Simulation summary

Formula  Space group  System  Functional  Remark  Result
wurtzite GaN  P63mc  Ge on Ga's site next to interstitial H, net spin 1 μB at charge +1 and 0 μB at charge 0, in a metastable form at charge +1  HISS  one charge is never the lowest (negative U); the pair isn't bound at some charges; such values missed their lab check  ΔE_rel at q = +1, initial geometry q = 0 1.18 eV; Huang–Rhys factor in charge state +1, starting from the geometry of charge state 0 27; effective phonon energy ħΩ in charge state +1, along the +1/0 configuration coordinate 40 meV; ΔE_rel at q = 0, initial geometry q = +1 1.41 eV; Huang–Rhys factor in charge state 0, starting from the geometry of charge state +1 26; effective phonon energy ħΩ in charge state 0, along the +1/0 configuration coordinate 52 meV
a-HfO2 with a surface OH coverage of 6.7 per nm²  -  reaction O-H* + HfCp2Me2 → O-Hf(C5H5)Me2* + CpH (HfCp2Me2 = bis(cyclopentadienyl)dimethylhafnium) at a full inhibitor layer of aniline (bound by aniline + OH* → C6H6N* + H2O; 4.2 per nm²), less one molecule per cell,, supercell area of 1.19 nm²  rev-vdW-DF2//r2SCAN+rVV10  not checked against measurements; a surface atom is drawn up, over an unknown barrier; an unconfirmed saddle; one patch of a glass that a learned potential made  ΔETS (vs. separated reactants) 1.98 eV; activation energy from the adsorbed state 2.66 eV; change in transition-state energy on inhibition, inhibited minus uninhibited, most favourable site on each surface 1.76 eV
polar Pca2₁ ZrO2 containing Mg on 3.12% of cation sites together with compensating O-site vacancies on 1.56% of O sites  -  Zr31MgO63 SQS supercell, one configuration, matched to the polar phase's (001) plane at -1% biaxial strain, own lowest-energy orientation  DFT (PBEsol)  not checked against measurements  shortest edge length of the pseudo-cubic unit cell 4.998 angstrom; middle pseudocubic lattice parameter 5.115 angstrom; longest pseudocubic lattice parameter 5.195 angstrom
O vacancy near the interfaces of HfO2 over SiO2 on Si(110)  -  0.3 Å into the amorphous SiO2 from interface 1, the upper (110) face of Si against SiO2, total charge 0, reaction: Si-Si + H2 → Si-H + H-Si  r2SCAN + harmonic transition-state theory  one path at one site in one model; only H's modes are counted; no tunnelling; not checked against measurements  H/D KIE for the forward step at 125 °C 1.5; H/D KIE for the forward step at 400 °C 1.6; factor by which the reverse reaction is faster with hydrogen than with deuterium at 125 °C 1.7; factor by which the reverse reaction is faster with hydrogen than with deuterium at 400 °C 1.4
adsorbate-free Ru(0001)  -  O atom (in C3NiO3; bonded to C; O-C 1.17 Å; one of 2 alike) of the adsorbed product of the step Ni(CO)4 → Ni(CO)3* + CO*, coverage = 0.99/nm2  r2SCAN+rVV10  the product may have lower forms  height relative to the topmost heavy atom of the surface before adsorption 3.1 angstrom
clean TiN (100) facet  -  reaction WCl5 → WCl4* + Cl* at a full inhibitor layer of aniline (bound by aniline → C6H6N* + ½ H2; 4.5 per nm²), supercell area of 1.78 nm²  r2SCAN+rVV10  -  Bader partial charge on the reacting Ti atom in the transition-state structure 1.95 e; Bader partial charge on the reacting W atom in the transition-state structure 2.03 e; Bader partial charge on the reacting Cl atom in the transition-state structure -0.67 e
rutile TiO2 with 2 Ti replaced by Dy and 1 oxygen vacancy in a supercell of 16 formula units  -  lowest-energy arrangement identified, zero stress, space group P1, ideal rutile cell setting with a ≤ b  r2SCAN+rVV10  this method missed its lab check; the rutile cell is partly reconstructed; the rutile cell can't hold a distortion that may lower it; the cell is polar, so this may be a frozen ferroelectric's response; undoped rutile TiO2 comes out much too soft  soft phonon frequency for polarization along a 59 cm⁻¹; soft-mode frequency along the b axis 66 cm⁻¹; soft-mode wavenumber along c 59 cm⁻¹; ratio of the soft-mode dielectric strength to the ionic permittivity along a 0.09; fractional soft-mode contribution to ε_ion along b 0.14; soft-mode dielectric strength normalised to the sum over all polar phonons (E ∥ c) 0.33
a free-standing (100) film of 6 cation layers cut from rutile (P42/mnm) TiO2  -  2×2 cell, with 3 HCl taken up on each face per 54 Å² cell  r2SCAN+rVV10  not checked against measurements; sensitive to the arrangement of H  average M–O_3c bond length at the higher-vacuum-level surface 1.97 angstrom; average net Bader charge of O with 3 cation neighbors at the face with the higher E_vac -1.18 e; average bond length of 2-fold cation-coordinated OH at the termination with the higher vacuum level 1.95 angstrom; average net Bader charge of OH with 2 cation neighbors at the higher-vacuum-level surface -0.57 e; average bond length of H2O bonded to 1 cation on the surface with the higher vacuum level 2.09 angstrom; average Bader charge of H2O bonded to 1 cation on the surface with the higher vacuum level 0.04 e
SiH2N(C(CH3)(NCH(CH3)2))(CH(CH3)2) adsorbed on Ni-terminated δ-Ni2Si(100) (axes b < a < c)  -  -  RPBE//rev-vdW-DF2  the same calculation in rev-vdW-DF2 missed its lab check  formation energy relative to CH4(g), NH3(g), SiH4(g) and H2(g) 7.40 eV
the reaction Cu(dmap)2* → Cu(CH3N(CH3)CH2C(CH3)O)(dmap)* + H* on Al-terminated θ-CuAl2(001)  -  dmap: 1-dimethylamino-2-propoxide  harmonic transition-state theory on RPBE//rev-vdW-DF2  the barrier may be too low, as DFT didn't follow the whole path  log10 k_fwd (s⁻¹) at 200 °C 0.8; log10 k_fwd (s⁻¹) at 300 °C 3.1; log10 k_fwd (s⁻¹) at 400 °C 4.7; log10 of the reaction probability per gas-surface collision at 300 °C 0.0
gaseous TaCl4(dmp)  -  name: tetrachloro(3-dimethylaminopropyl)tantalum  B2GP-PLYP-D3(BJ)//ωB97X-D3(BJ)  not checked against measurements  ionisation energy (vertical) 9.28 eV; vertical EA 1.50 eV; EA_ad 1.80 eV; anion vertical detachment energy 2.03 eV
isolated neutral P–Te diatomic system  -  lowest-lying state found, measured from the free-atom dissociation limit  scalar-relativistic ωB97M-V  not checked against measurements  interaction potential at an internuclear distance of 1.2 Å 61.48 eV; interaction potential at an internuclear distance of 1.3 Å 41.01 eV; interaction potential at an internuclear distance of 1.4 Å 26.40 eV; interaction potential at an internuclear distance of 1.5 Å 16.06 eV; interaction potential at an internuclear distance of 1.6 Å 8.896 eV; interaction potential at an internuclear distance of 1.8 Å 0.880 eV